DFT (PBEsol) predicts that a substitutional ruthenium impurity at the niobium site (Ru<sub>Nb</sub>) (6-fold site) in hexagonal perovskite Ba<sub>5</sub>Nb<sub>4</sub>O<sub>15</sub> (1 in 4) has a substitution energy E<sub>sub</sub> of 6.81 eV.

DFT (PBEsol) gives a substitutional lithium impurity at the palladium site (Li<sub>Pd</sub>) (next to 10 Pd and 2 Sn) in Pd<sub>5</sub>Sn (space group R32) (1 in 20) a substitution energy E<sub>sub</sub> of -0.64 eV.

DFT (PBEsol) gives a substitutional beryllium impurity at the cobalt site (Be<sub>Co</sub>) in Co<sub>2</sub>B (dicobalt boride) (space group I4/mcm) (1 in 16) a substitution energy E<sub>sub</sub> of -0.37 eV.

PET-OMat-S (machine-learned potential) predicts that a substitutional manganese impurity at the iron site (Mn<sub>Fe</sub>) in FeZn<sub>6</sub> (space group Fm-3m) (1 in 4) has a substitution energy E<sub>sub</sub> of -0.09 eV.